Task: estimate the HSE06 ΔSCF on r²SCAN+rVV10 geometries result for a C atom (in C4H11O2Si; bonded to 2 H and 2 C) of the adsorbed product of the step O-Si(nPr)(OMe)2* + H2O → O-Si(nPr)(OH)(OMe)* + MeOH (earlier: Si(nPr)(OMe)3 binds at O-H and loses OMe as MeOH) on a-SiO$_2$ (4.1 OH/nm²) (at a coverage of 0.69/nm²) (remark: not checked against measurements; one small patch, and a learned potential made the glass; the surface is metastable, as it has a lower form; the product may have lower forms).
Answer: core-level C 1s binding-energy shift (relative to C bonded to 2 H and 2 C in gaseous Si(nPr)(OMe)3) -0.52 eV

Task: estimate the r2SCAN result for an O atom (bonded to 2 In and 1 Zn; 2.82 Å from the defect) at interstitial H (charge +1; as a hydroxyl; nearest metals Zn at 2.4 Å, In at 2.6 Å, In at 2.9 Å, In at 3.1 Å and Ga at 3.2 Å) in low-density non-crystalline InGaZnO$_4$ (mass density 5.24 g/cm³) (remark: such values missed their lab check; a learned potential made the glass).
Answer: ¹⁷O QCC (C_Q) 4.50 MHz and electric field gradient asymmetry parameter 0.51

Q: What does RPBE ΔSCF on r²SCAN+rVV10 geometries give for a Si atom (bonded to 3 Cl and Si) of intact adsorbed Si2Cl6 on bare, unpassivated (001) surface of the C54 polymorph of TiSi$_2$ (at a coverage of 0.64/nm²) (remark: its lab check passed, but had no case like this; the thin slab distorts; the surface is metastable, as it has a lower form; partly dissociated, with a bond stretched by over 18%; at best metastable, as a reacted form is lower; a bond of the surface opens)?
A: The Si 2p3/2 binding energy (referenced to the Fermi level, calibrated to one measured line) is 102.09 eV and the Si 2p3/2 binding energy shift relative to the substrate peak is 3.01 eV.

Task: estimate the r²SCAN + SOC + Boltzmann transport with a constant mean free path result for Nb$_3$Sb (Pm-3n) (r2SCAN-relaxed structure) (remark: not checked against measurements).
Answer: three-axis average of the transverse orbital MR at a field-mean free path product of 100 T nm 4.8 %, three-axis average of the transverse orbital MR at a field-mean free path product of 1000 T nm 100 %, ordinary (orbital) longitudinal magnetoresistance averaged over three axes at a field–mean-free-path product of 100 T nm 1.4 % and ordinary (orbital) longitudinal magnetoresistance averaged over three axes at a field–mean-free-path product of 1000 T nm 15 %

Q: What does PBEsol give for Sn4 cluster on Ru(0001) (unreacted adsorbed state) (remark: the same calculation in r2SCAN+rVV10 missed its lab check)?
A: The energy of the heaped or upright form less the flat-lying form is 1.43 eV.

Task: estimate the r²SCAN+rVV10 result for a t-HfO$_2$ (100) slab in vacuum (P42/nmc, 8 cation layers) (indexed in a 3.6 × 3.6 × 5.2 Å basis, double-sided HCl adsorption, 1 per side per 37 Å² cell) (remark: not checked against measurements).
Answer: (d_1,2 − d$_{bulk}$)/d$_{bulk}$ for cation planes numbered from the surface (mean over both sides of the slab) -18.8 %, (d_2,3 − d$_{bulk}$)/d$_{bulk}$ for cation planes numbered from the surface (mean over both sides of the slab) 13.7 %, (d_3,4 − d$_{bulk}$)/d$_{bulk}$ for cation planes numbered from the surface (mean over both sides of the slab) -8.0 % and (d_4,5 − d$_{bulk}$)/d$_{bulk}$ for cation planes numbered from the surface (mean over both sides of the slab) 7.6 %

Q: What does r²SCAN on r²SCAN+rVV10 geometries give for a Hf atom (in C6H18HfN3; bonded to 3 N, and to 3 O of the surface) of the adsorbed product of the step O-H* + Hf(NMe2)4 → O-Hf(NMe2)3* + HNMe2 on hydroxylated MgO(111) surface with 13.1 bridging OH groups per nm² (at a coverage of 1.09/nm²) (remark: the product may have lower forms)?
A: The Bader effective charge of hafnium in the ground state is 2.51 e, the Bader charge of Hf with the core hole (hole charge included) is 2.54 e and the change in adsorbate Bader electron population from the ground state to the core-hole state (overestimates electron transfer) is 0.33.

Task: estimate the ωB97X-D3(BJ) result for the gas-phase addition MoO2Cl2 + N2H4 → MoO(NH2NH)(OH)Cl2.
Answer: S(TS) − S(separated reactants) at 298 K and 1 bar on the singlet spin surface -180.0 J/(mol K) and ZPE(TS) − ΣZPE(isolated reactants) for the singlet path -4.3 kJ mol⁻¹

Task: estimate the HSE06 result for CaCu5-type Cu$_5$Y (P6/mmm) (remark: not checked against measurements).
Answer: Sharvin conductance per unit area through the (0001) plane 0.961 ×10¹⁵ S/m², Sharvin conductance per unit area through the (10-10) plane 0.599 ×10¹⁵ S/m², Sharvin conductance per unit area through the (11-20) plane 0.631 ×10¹⁵ S/m², Sharvin conductance per unit area through the (10-11) plane 0.875 ×10¹⁵ S/m² and orientation-averaged ballistic conductance per unit area 0.773 ×10¹⁵ S/m²

Q: What does r²SCAN+rVV10 give for anatase TiO2 with 1 Pb for Ti and 1 O vacancy in 8 formula units (lowest arrangement found, stress-free, space group Cm, the ideal anatase cell's axes a ≤ b) (remark: not checked against measurements; the anatase cell is partly reconstructed; an anion lies between two sites, so this means little; the cell is polar, so this may be a frozen ferroelectric's response; includes local shifts around the defects)?
A: The ionic polarization P$_{ion}$ (nominal charges) is 37.6 μC/cm2.

Q: What does HSE06 give for an O atom (bonded to 4 Hf at 2.15 to 2.35 Å; 5.6 Å into the amorphous HfO2 from the interface) in a stack of overlayer of HfO$_2$ on (001)-oriented GaAs terminated by gallium atoms (remark: one small model of the interface)?
A: The ground-state O partial charge from intrinsic atomic orbitals is -0.78 e.

Task: estimate the ωB97M-V/SMD//B3LYP-D4 result for the first transition state in the aqueous oxidation of the Ge-Si bond of GeH2(OH)-SiH3 (a cluster model of SiGe) by H2O2 (3 further explicit waters, etchant at 1 mol/L, multistep oxidation; at this point: Si-O forms and 2 H transfers).
Answer: Ge-Si Wiberg bond order (bond to the leaving group) 0.93, intrinsic atomic orbital (IAO) charge on the Ge center 0.59 e and IAO charge q(Si) of the leaving atom 0.51 e

Q: What does r²SCAN molecular dynamics give for the recoil ejection of F from the surface of Si(100)-(2×1), with one Cl on each dimer atom, then modified (Cl replaced by F: 5.1 per nm²) (kick along the outward normal to the F atom, which has 1 F-Si bond to the surface and lies 0.42 Å below the highest atom, 1.18 nm² cell at 0 K, one trajectory after a recoil of 6.879 eV)?
A: The PE gain (t = 6.75 fs) is 1.65 eV, the PE gain (t = 14.92 fs) is 3.37 eV, the PE gain (t = 25.41 fs) is 4.60 eV, the PE gain (t = 36.51 fs) is 5.34 eV and the PE gain (t = 52.93 fs) is 5.82 eV.

Task: estimate the r2SCAN result for the La adatom on Si-terminated ThSi2-type LaSi2(112) (ideal cut, lowest-energy termination) (remark: this method missed its lab check on pure metals' adatoms; a lower path may exist; uses lower magnetic states in which it wasn't relaxed; this ideal face wouldn't be stable in equilibrium).
Answer: activation energy for migration along [-110] 3.05 eV and activation energy for diffusion along [-110] (formation + migration), stoichiometric crystal at 300 °C 6.14 eV

Task: estimate the rev-vdW-DF2 result for MoO(CH$_3$)Cl(ads) → Mo(CH$_3$)Cl(ads) + O(ads) on the Mo(110) surface.
Answer: Mo-O bond length in the transition state (breaking bond) 2.75 Å, modulus of the imaginary harmonic frequency of the transition structure on a rigid slab 11 cm-1, q$_{Bader}$(ads) at the TS -1.37 e and ZPE(TS) − ZPE(reactant state) -0.01 eV

Task: estimate the PBEsol ΔSCF on r²SCAN geometries result for the vacancy-Al pair ($\mathrm{V_{C}}$–$\mathrm{Al_{Si}}$) in 4H-carborundum (4H polytype, charge +1, on the C site with 4 Si at 1.89 Å and the Si site with 4 C at 1.88 to 1.89 Å, atom: Si with 3 C at 1.86 Å, 2.0 Å from the defect) (remark: such values missed their lab check; the frozen core may make Si's shifts 10 to 20% too large).
Answer: silicon 2p core-electron binding energy minus its value at the same site in the defect-free lattice 0.57 eV and Si 2p core-level shift with respect to the site-averaged pristine bulk value 0.59 eV

Q: What does r2SCAN give for defect complex of an oxygen vacancy and an added chlorine atom near the a-HfO$_2$/a-In$_2$O$_3$ heterointerface (2.0 Å into the a-HfO$_2$ from interface 1) (remark: one site in one model; a lower structure may be missing; not checked against measurements)?
A: The E$_b$(Cl) at constant q = +2 (vs. free Cl atom, E$_b$ > 0 means bound) is 0.87 eV and the energy required to remove the Cl atom to a free atom, with the Fermi level at the CBM of amorphous In$_2$O$_3$ is 1.75 eV.

Q: What does r²SCAN molecular dynamics give for one impact of a neutral 6.8 eV Xe atom on pristine platinum (111) surface (30° off normal, 0 K slab, initial line of flight 1.11 and 1.77 Å from two Pt atoms of the top layer, depth z positive into the slab from the outermost host atom) (remark: one trajectory, not a mean)?
A: The depth coordinate of the projectile at time 1.3 fs is -4.45 Å, the depth coordinate of the projectile at time 24 fs is -3.82 Å, the depth coordinate of the projectile at time 44.4 fs is -3.26 Å, the depth coordinate of the projectile at time 65 fs is -2.69 Å, the depth coordinate of the projectile at time 86.3 fs is -2.14 Å and the depth coordinate of the projectile at time 117.8 fs is -1.61 Å.

Task: estimate the one-shot HSE06 on r²SCAN+rVV10 orbitals and geometries result for a free-standing cubic (P-43m) ZrO$_2$(111) slab with 3 cation layers (adsorbate-free, no symmetry breaking allowed) (remark: not checked against measurements; keeps its phase only while its symmetry is held; the k-mesh can miss a band edge).
Answer: depth of the valence band maximum below the higher of the two surface vacuum levels 7.81 eV, IE (lower-E$_{vac}$ face) 7.76 eV, electron affinity of the surface with the higher vacuum level 2.36 eV, electron affinity (E$_{vac}$ − E$_C$), lower-E$_{vac}$ surface 2.31 eV and computed energy band gap (counting any surface states) 5.5 eV

Q: What does r²SCAN-D4//ωB97X-D3(BJ) give for the removal of one fluorine atom from an isolated Ta(CF$_3$)F$_4$ molecule to leave Ta(CF$_3$)F$_3$ (remark: not checked against measurements)?
A: The BDE at 0 K is 6.11 eV.

Q: What does PBEsol ΔSCF on HSE06 geometries give for an O atom (bonded to 1 H at 1.00 Å and 2 Si at 1.74 Å; bonded to the added H; 2.6 Å into the amorphous SiO2 from the interface) at interstitial H (charge +1; 3.0 Å into the amorphous SiO2 from the interface) in a stack of Si$_{0.75}$Ge$_{0.25}$(110)/SiO$_2$ heterostructure with the Si$_{0.75}$Ge$_{0.25}$ epitaxially strained to Si (remark: atoms' shifts narrowly missed their lab check; one small model of the interface)?
A: The core-level shift (CLS) of O 1s from its mean binding energy inside the pristine (defect-free) amorphous SiO$_2$ is 2.92 eV, the O 1s core-level shift in the initial-state approximation, relative to the average for atoms inside the amorphous SiO$_2$ in the absence of the defect is 3.05 eV and the total minus initial-state O 1s BE shift, both measured from the mean line inside the amorphous SiO$_2$ with the defect absent is -0.13 eV.

Q: What does PBEsol give for the Mn interstitial ($\mathrm{Mn_{i}}$) in diamond (carbon) (q = +1) (remark: from a small supercell, whose images affect the defect strongly)?
A: The nearest-neighbor Mn–C distance is 1.74 Å, the 2nd to 4th shortest Mn–C interatomic distance is 1.76 Å, the distance from Mn to each of its 5th through 7th closest C neighbors is 1.90 Å and the distance from Mn to each of its 8th through 10th closest C neighbors is 1.96 Å.

Q: What does HSE06 give for the Fe interstitial ($\mathrm{Fe_{i}}$) in beta-trisilicon tetranitride (P6$_3$/m) (total spin moment of 4 μB in the +2 charge state and 3 μB in the +1 charge state) (remark: such values missed their lab check)?
A: The reorganization energy in charge state +2, from the optimized geometry of charge state +1 is 0.60 eV, the HR factor, q = +2, starting at the q = +1 geometry is 7.0, the energy of the effective phonon mode at charge +2, 1D configuration coordinate for the +2/+1 transition is 73 meV, the reorganization energy in charge state +1, from the optimized geometry of charge state +2 is 0.59 eV, the HR factor, q = +1, starting at the q = +2 geometry is 7.0 and the energy of the effective phonon mode at charge +1, 1D configuration coordinate for the +2/+1 transition is 71 meV.

Q: What does LDA give for In-substituted wurtzite GaN (25% cation-site substitution) (cell relaxed to zero stress, single Ga$_{36}$In$_{12}$N$_{48}$ SQS, all units switched together via the layered hexagonal phase) (remark: not checked against measurements)?
A: The polarization reversal barrier is 440.3 meV per formula unit, the energy difference between the reversed and initial states at fixed dopant positions is 0.6 meV per formula unit and the half the switched polarization along c is 128.7 μC/cm2.

Q: What does r2SCAN give for 1/2[1-10](110) slip in cobalt disilicide (Fm-3m) (d = 1.88 Å between the atomic planes on either side of the cut)?
A: The magnitude of the slip displacement vector is 3.759 Å.

Q: What does ωB97M-V//ωB97X-D3(BJ) give for the electron-induced dipolar dissociation of gaseous AlH$_2$(NCO) into AlH$_2$⁺ and NCO⁻ (remark: not checked against measurements)?
A: The thermochemical threshold at 0 K is 8.86 eV.

Q: What does LDA give for polar orthorhombic (Pca21) HfO2 with Ba on 3.12% of the cation sites and compensating vacancies on 1.56% of the O sites ((111) film at +2% biaxial strain, one quasi-random Hf31BaO63 cell, uniform polarization reversal through the tetragonal structure) (remark: the same calculation in r2SCAN+rVV10 missed its lab check; the tetragonal structure is no minimum here, so the path may pass by others; real films switch at far lower fields)?
A: The forward intrinsic coercive field (maximum-slope estimate from the switching path) is 13.3 MV/cm and the ideal coercive field from the steepest point of the switching energy profile, backward is 7.6 MV/cm.

Q: What does rev-vdW-DF2 give for the (110) facet of CsCl-type RuSi, Ru/Si-terminated, with adsorbed NO (surface cell area 0.97 nm²) (remark: at best metastable in rev-vdW-DF2; a forced packing, past saturation)?
A: The work function at a coverage of 16.5 per nm² is 6.45 eV and the mean Bader charge per adsorbate at 16.5 per nm² is -0.70 e.

Task: estimate the r²SCAN+rVV10 result for HfCp2Me2 adsorbed on bare Cu2O(111) (coverage 0.81 per nm², reacted: split into HfC11H13 (on Cu and O) and CH3 (on Cu), 1 Hf-C bond opened) (remark: not checked against measurements; the surface is metastable, as it has a lower form; other products may be lower).
Answer: reactive chemisorption energy, gas-phase reference (negative = exothermic) -2.98 eV

Task: estimate the r2SCAN result for P42/nmc ZrO$_2$ containing 6.25 cation% Al, 6.25 cation% Y and compensating vacancies on 3.12% of O sites (fully relaxed, single Zr$_{28}$Al$_2$Y$_2$O$_{62}$ SQS) (remark: the same calculation in r2SCAN+rVV10 missed its lab check; a more distorted form of the stress-free polar phase is lower).
Answer: energy relative to the polar orthorhombic Pca2_1 phase -49.6 meV per formula unit

Q: What does optB88-vdW//rev-vdW-DF2 give for the reaction Ti(CH3CH(CH3)O)4(NH)* + H* → Ti(CH3CH(CH3)O)3(NH)* + CH3CH(CH3)OH* on N/Ti-terminated TiN(100) (remark: the same calculation in rev-vdW-DF2 missed its lab check; the saddle is only one stage's, and another may be higher; DFT didn't follow the whole path)?
A: The barrier height from the separately adsorbed reactants is 0.95 eV.

Q: What does transition-state theory on rev-vdW-DF2//r²SCAN+rVV10 give for the reaction Ru(EtCp)2 → C14H17Ru* + H* (by C-H scission; Ru(EtCp)2 = bis(ethylcyclopentadienyl)ruthenium) at a full inhibitor layer of 3-hexyne (bound by hexyne → C6H9* + ½ H2; 2.7 per nm²), less one molecule per cell, on clean (111) surface of copper (10 Pa gas pressure, 1.48 nm² cell) (remark: not checked against measurements; the inhibitors move aside, over an unknown barrier; with estimated vibrations)?
A: The E$_a$(from adsorbed state, 250 °C) in the Arrhenius rate law is 1.58 eV, the common logarithm of the forward reaction rate coefficient (per second, from the adsorbed state) at 250 °C is -1.3, the log10 of the rate constant of the reverse reaction in s⁻¹ at 250 °C is 5.0 and the log10 of the fraction of impinging molecules that react at 250 °C is -12.1.